DFT results

aqueous-phase [Ce(C2H3O3)(H2O)7]2+, dodecahedral, doublet, ligand bound by 1 carboxyl O, protonated at alcohol O; ligand, in any protonation state: glycolate
functional: B3LYP-D4/C-PCM with 12 explicit outer waters
mean cerium–carboxyl oxygen bond length: 2.442 Å
average Ce–OH₂ bond length: 2.583 Å
number of hydrogen bonds accepted from the solute by outer-shell water molecules: 10
number of hydrogen bonds donated to the solute by outer-shell water molecules: 3